{"formula": "θ-TaN(0001), with a full layer of NH in the places of the next N versus amorphous Si3N4 with 4.3 NH2 and 4.3 NH per nm²", "case": "initial uptake of MoF6 with no inhibitor, precursor at 10 Pa", "xc": "transition-state theory on r²SCAN+rVV10 (no better than guessing on published processes)", "remark": "this method missed its lab check on sticking probabilities; first steps on ideal surfaces, not a film's selectivity; one patch of a glass that a learned potential made; the slab has a lower form; this approach missed its lab check on selectivity; uptake on NH-covered TaN may be too high", "log₁₀ of the NH-covered TaN-to-Si3N4 uptake rate ratio at 250 °C": 0.2, "log₁₀ of the NH-covered TaN-to-Si3N4 uptake rate ratio at 550 °C": -1.5}